Computed values

Compound, System, Theory, Remark, Result
"m-Hf0.5Zr0.5O2 (011) slab in vacuum (P21/c, 12 cation layers)", "Hf and Zr in alternate planes, bare", one-shot HSE06 on r²SCAN+rVV10 orbitals and geometries, not checked against measurements; the k-mesh can miss a band edge, ionisation energy I (mean of top and bottom faces) 7.04 eV; electron affinity averaged over both surfaces 1.65 eV; calculated band-gap energy (counting any surface states) 5.4 eV
vacuum-separated HfO2 (111) slab containing 5 cation planes and constructed from the non-centrosymmetric orthorhombic structure (space group Pca2_1), "polar axis c, with 1 HCl taken up on each face per 45 Å² cell", r²SCAN+rVV10, the same calculation in HSE06 missed its lab check; sensitive to the arrangement of H; the k-mesh can miss a band edge, "IE from the bulk valence band edge (P⁺ face) 6.87 eV; IP (bulk VBM, P⁻ surface) 9.22 eV"
"m-ZrO2 (011) slab in vacuum (P21/c, 6 cation layers)", bare, one-shot HSE06 on r²SCAN+rVV10 orbitals and geometries, not checked against measurements; the k-mesh can miss a band edge, ionisation energy I (mean of top and bottom faces) 7.04 eV; electron affinity averaged over both surfaces 1.66 eV; calculated band-gap energy (counting any surface states) 5.4 eV
"(11-20)-cut slab of B4 (wurtzite, P63mc) ZnO with 5 cationic layers and vacuum on both sides", bare, one-shot HSE06 on r²SCAN+rVV10 orbitals and geometries, this method missed its lab check; the k-mesh can miss a band edge, mean bulk-based ionization potential (IP) of the top and bottom surfaces 7.37 eV
"substrate-free TiO2 film (tetragonal rutile, P42/mnm) with (100) orientation and 10 layers of cations", bare, r²SCAN+rVV10, not checked against measurements; the k-mesh can miss a band edge, "higher of the two faces' vacuum levels minus the valence band edge energy 7.81 eV; E_vac − E_VBM at the surface with the lower E_vac 7.79 eV; electron affinity (E_vac − EC), higher-E_vac face 5.46 eV; electron affinity Eea of the termination with the lower vacuum energy 5.43 eV; calculated band-gap energy (counting any surface states) 2.4 eV"
"(11-20)-cut slab of B4 (wurtzite, P63mc) AlN with 10 cationic layers and vacuum on both sides", with 4 H2O taken up on each face per 27 Å² cell, one-shot HSE06 on r²SCAN+rVV10 orbitals and geometries, this method missed its lab check; some molecules are loosely bound and turn easily; sensitive to the arrangement of H; the k-mesh can miss a band edge, mean bulk-based ionization potential (IP) of the top and bottom surfaces 7.70 eV